- bond scission in Mo(NH2)Br4* to give MoBr4* and NH2* on a β-Mo2N(001) slab terminated by Mo and N atoms: rev-vdW-DF2 dTS(Mo-N), breaking bond 2.50 Å, magnitude of the imaginary frequency at the transition state in the rigid-slab approximation 184 1/cm, transition-state net Bader charge of the adsorbate -1.34 e, zero-point energy correction to the forward activation energy -0.03 eV
- formation of Mo(N(CH3)2)* and N(CH3)2* from Mo(N(CH3)2)2* on the Mo(321) slab: rev-vdW-DF2 dTS(Mo-N), breaking bond 2.56 Å, magnitude of the imaginary frequency at the transition state in the rigid-slab approximation 144 1/cm, transition-state net Bader charge of the adsorbate -0.73 e, zero-point energy correction to the forward activation energy -0.01 eV